Simulation summary

formula  symmetry  system  method  remark  result  experiment
Al₂Zn₂Sm  I4/mmm, No. 139  -  DFT (PBEsol)  not the ground state  density of states within about 0.4 eV of the Fermi energy 1.848 states/eV per atom; degree of spin polarisation around E_F 80.20 %; maximum atom-resolved spin moment 5.572 μ_B  -
LaInOSe2  P4/nmm  (101) surface, 7.8 Å film  DFT (PBEsol)  -  calculated energy gap 1.31 eV  -
WHf₂Si₂  P4/mbm, No. 127  -  hybrid DFT (HSE06)  -  density of states within about 0.2 eV of the Fermi energy 0.229 states/eV per atom  -
Ba2AuCuAs2  P-6m2  -  vdW-DF-C09  doubtful: it includes the strain energy of another functional's geometry  E_form -0.90 eV per atom  -
α-NiMoO4  C2/m  -  vdW-DF-cx  -  calculated max. energy gap near E_F 0.951 eV; calculated E_LUMO − E_HOMO 0.951 eV  band gap 2.2 eV
Nb4Ru5Zn  P4/mmm  -  DFT (PBEsol)  -  E_form -0.23 eV per atom  -
InRh₇  Fm-3m, No. 225  neutral missing In atom, 32-atom host supercell, In-rich regime  DFT (PBEsol)  -  defect formation energy 2.53 eV  -
LuHCl  R-3m  sheet, 2 layers  r2SCAN+D3(BJ)  -  thickness excluding van der Waals radii 14.90 Å; average spacing between adjacent layers 8.949 Å  -
Ni₂PtCo₂  -  (001)-oriented film, thickness ≈ 8 Å, indexed as {110} in the underlying tetragonal cell, Pd substituted for the outermost Co  DFT (r2SCAN)  -  density of states within about 0.2 eV of the Fermi energy 0.819 states/eV per atom; degree of spin polarisation around E_F -53.76 %; maximum atom-resolved spin moment 2.066 μ_B  -
ZnCu₅Pt₂  Pbam, No. 55  Ga at the Cu position (site 3 of 3), 1/20 substitution  DFT (PBEsol)  -  length of lattice vector a 5.242 Å; cell parameter along the b axis 10.48 Å; unit-cell edge length c 3.664 Å; mean dopant–neighbour distance over the 12 closest atoms 2.627 Å; lattice volume change on a per-atom basis 0.618 %  -
(100)-oriented RhLaBa₂ surface  P4/nmm, No. 129  film 10.2 angstroms in thickness  DFT (r2SCAN)  -  specific surface energy 0.58 J m-2  -
Mg3HgZn2Te6  P3m1  Tl substituting for Hg, 1 in 4  SevenNet-0 (machine-learned potential)  -  energy of substitution 0.00 eV  -
HfZrAl4  F-43m  Sc substituting for Zr, 1 in 4  DFT (r2SCAN)  -  length of lattice vector a 7.471 Å; mean dopant–neighbour distance over the 16 closest atoms 3.137 Å; lattice volume change on a per-atom basis 0.154 %  -
(110)-oriented Ni₂Pt₂Co₃Fe₃ surface  P4mm, No. 99  film 5.9 angstroms in thickness  hybrid DFT (HSE06)  -  calculated energy gap 0.00 eV  -
ordered Cu₂Te₀.₅Se₂.₅  Pmmn, No. 59  P at the Se position (next to 4 Cu), 1/20 substitution  DFT (r2SCAN)  -  density of states within about 0.4 eV of the Fermi energy 0.554 states/eV per atom  -
BaAu2SiSe4  I222  (001) surface, 4.1 Å film  DFT (r2SCAN)  -  EA 3.21 eV  -